First-principles data

With GGA-PBEsol, we obtain for Ba2Fe2OSe2F2 [I4/mmm] a DOS within ~0.2 eV of E_F of 0.397 states/eV per atom and a largest local magnetic moment (spin contribution) of 3.289 Bohr magnetons. With HISS, we obtain for the (010) surface of BaSbAs [P21/m] (4.3 Å film) a DOS within ~0.2 eV of E_F of 0.929 states/eV per atom. With r2SCAN+SOC, we obtain for the (10-10) surface of Mg3La3PdAu2 [P-62m] (13.4 Å film) a DOS within ~0.2 eV of E_F of 0.879 states/eV per atom. Calculations on AuNi2Sb2Sn2 (10-11) [R-3m] (7.3 Å film) with GGA-PBEsol yield a DOS within ~0.2 eV of E_F of 0.493 states/eV per atom.